| crystal | symmetry | case | functional | remark | substitution energy [eV] |
|---|---|---|---|---|---|
| Na3AsS4 | I-43m | Si on the As site, substitution level 1/4 | DFT-PBEsol | - | -1.02 |
| NaScO2 (sodium scandium oxide) | R-3m | Mg on the Na site, doped at 1 in 7, biaxially strained by +4.5% in the (0001) plane | PBE+D2 | doubtful: it includes the strain energy of another functional's geometry | 1.45 |
| MoSnS4 (molybdenum tin sulfide) | P-6m2 | Sb on the Sn site, substitution level 1/4 | r²SCAN+D3(BJ) | - | 1.02 |
| In2AsP | P-4m2 | Si on the As site, substitution level 1/8 | PBEsol+D3(BJ) | doubtful: it includes the strain energy of another functional's geometry | 1.48 |
| Zn3Ti2Ge3 (zinc titanium germanide) | C2/m | Li on the Zn site (next to 6 Ge, 4 Ti and 2 Zn), substitution level 1/9 | MACE-MPA-0 (machine-learned potential) | - | -0.04 |
| Sn4S5Se3 | P1 | Cl on the S site (site 5 of 5), substitution level 1/10 | PBE+D3(BJ) | - | -0.48 |
| Pb2Bi2Te5 (lead bismuth telluride) | P-3m1 | In on the Pb site, substitution level 1/8 | DFT-r2SCAN | doubtful: it includes the strain energy of another functional's geometry | 0.27 |
| fluorite-type PtAl2 | Fm-3m | Sn on the Al site, substitution level 1/16 | DFT (LDA) | doubtful: it includes the strain energy of another functional's geometry | 0.71 |
| SnGe | F-43m | Ga substituting for Sn, 1 in 16 | DFT-PBEsol | - | -0.02 |
| 3C-AlN | - | Mg on the Al site, substitution level 1/16 | MACE-MPA-0 (machine-learned potential) | - | 1.88 |
| In3GaAl2N6 (indium gallium aluminum nitride) | P1 | P on the N site (site 2 of 6), substitution level 1/12 | DFT-PBEsol | doubtful: it relaxed to a cell whose proportions differ from the given one's by over 8% | 2.46 |
| GeSi7 | P-4m2 | B on the Si site (site 4 of 4), doped at 1 in 28, biaxially strained by -3% in the (001) plane | DFT-PBEsol | - | 0.40 |
| YIn3N4 (yttrium indium nitride) | Pm-3m | C on the N site (next to 4 In and 2 Y), substitution level 1/16 | MACE-MPA-0 (machine-learned potential) | - | 2.62 |
| Cu7Zn intermetallic | P2/m | Cd on the Cu site (site 1 of 5), substitution level 1/28 | MACE-MPA-0 (machine-learned potential) | - | 0.67 |
| TiSiC2 | P3m1 | N on the C site (site 2 of 8), substitution level 1/24 | DFT-PBEsol | - | -1.46 |
| CdZn4SSe4 | Cm | Sb substituting for Zn (site 1 of 4), 1 in 12 | RPBE+D3 | doubtful: it includes the strain energy of another functional's geometry | 2.38 |
| Sr2CuAsO6 | Fm-3m | Sn on the As site, substitution level 1/4 | DFT-PBE | doubtful: it includes the strain energy of another functional's geometry | -0.03 |
| GeSi3 | P-6m2 | B substituting for Si (site 1 of 3), 1 in 24 | r²SCAN+rVV10 | doubtful: it includes the strain energy of another functional's geometry | 0.88 |
| PbCdSSe | R3m | Bi substituting for Pb, 1 in 7 | DFT-PBEsol | doubtful | 0.87 |
| CaCl2-type GeO2 | Pnnm | N on the O site, doped at 1 in 16, biaxially strained by -1% in the (100) plane | SevenNet-l3i5 (machine-learned potential) | - | 4.67 |
| Ge3Si3N8 | C2 | Sb on the Ge site (site 1 of 2), substitution level 1/6 | RPBE | doubtful: it includes the strain energy of another functional's geometry | 3.37 |
| MgZnTe2 (magnesium zinc telluride) | R3m | In on the Zn site, substitution level 1/7 | DFT-PBEsol | - | 0.91 |
| Mg4ZnO5 (magnesium zinc oxide) | R-3m | Ag on the Zn site, substitution level 1/4 | DFT-PBEsol | - | 3.73 |
| SnSi2C3 | P3m1 | Ga on the Sn site, substitution level 1/4 | RPBE | doubtful: it includes the strain energy of another functional's geometry | -0.89 |
| Au4In7Sn intermetallic | P-43m | Hg on the In site (site 1 of 3), substitution level 1/14 | PET-OMat-S (machine-learned potential) | - | 0.45 |
| InGaAsSb | R3m | Ge on the Ga site, substitution level 1/7 | r²SCAN+rVV10 | doubtful: it includes the strain energy of another functional's geometry | 1.17 |
| Ta2W intermetallic | P4/mmm | Hf on the Ta site (next to 8 Ta), substitution level 1/16 | PET-MAD-S 1.6 (machine-learned potential) | - | 0.23 |
| periclase (MgO) | - | Cl on the O site, substitution level 1/27 | DFT-PBE | doubtful | 7.01 |
| SiGe | R-3m | Sn on the Ge site (next to 4 Ge), substitution level 1/16 | PET-OMAD-S (machine-learned potential) | - | 0.42 |
| Mg6AlSn intermetallic | P-6m2 | Ag on the Mg site (site 2 of 2), substitution level 1/18 | DFT-r2SCAN | - | -0.03 |
| ScGe2SbTe5 | P3m1 | Mg on the Sc site, substitution level 1/4 | PET-OMat-S (machine-learned potential) | doubtful: it includes the strain energy of another functional's geometry | 1.52 |
| YScGaN3 (yttrium scandium gallium nitride) | P3m1 | Pb on the Sc site, substitution level 1/4 | DFT (LDA) | doubtful: it includes the strain energy of another functional's geometry | 7.35 |